Computed values

| Compound | Symmetry | System | experiment | Method | Result |
|---|---|---|---|---|---|
| L12 YAl₃ | No. 221 | wavelength: 633, thickness: 10 | - | PBE | b* color value (+ yellow, − blue) 1; C* (CIE L*C*h) 3; solar-weighted absorptance of a planar surface 36 %; light transmittance τ_v for a 10-nm-thick layer 10 %; bandwidth of hyperbolic dispersion 0.00 eV |
| NaLi2Sb | Imm2 | - | - | HSE06 | calculated direct band gap 1.45 eV |
| tetragonal LaCo₂SiB | No. 107 | - | - | linear response in PBEsol | electron-phonon coupling parameter λ_el-ph 0.27 |
| rhombohedral Mg₃In₂N | No. 166 | - | - | r2SCAN | formation energy -0.42 eV per atom |
| TaNbO4Br2 | Cm | - | - | HSE06+D3 | calculated direct band gap 2.93 eV; ρ 5.82 g/cm3; energy above the convex hull of competing phases 48 meV per atom |
| cubic SrMg | No. 221 | - | - | r2SCAN | V/N 37.0 A^3/atom |
| rhombohedral ZnAl₂S₄ | No. 166 | - | ZnAl2S4 (wurtzite, P63mc): density = 2.65 g/cm³ (direct experimental density, not x-ray) | r2SCAN+rVV10 | ρ 2.94 g/cm3; cohesive energy per atom 4.17 eV per atom |
| rhombohedral K₄ZnAs₂ | No. 166 | - | - | r2SCAN+rVV10 | calculated Kane parameter E_p for the transition across the lowest direct bandgap 0.00 eV; calculated optical absorption edge minus bandgap 0.74 eV |
| scheelite-type NaYMo₂O₈ | No. 82 | - | - | a calculation of effective masses (r2SCAN on HSE06's structure, without spin-orbit coupling) | splitting between the spin-up and spin-down valence band maxima 0.00 eV |
| orthorhombic Ba₆HfTi₅O₁₈ | No. 38 | - | - | at 0 K, r2SCAN+rVV10 | maximum r_ij^S 40.03 pm/V; maximum clamped electro-optic figure of merit n³r 452.6 pm/V; largest clamped electro-optic figure of merit n³r/ε with ε along the field 8.53 pm/V |
| SrCaPt | F-43m | - | - | PBEsol | V/N 29.6 A^3/atom |
| monoclinic Y₂Sc₃Pt₂ | No. 15 | - | - | r2SCAN, from the Fermi surface | average Drude plasma frequency 1.90 eV |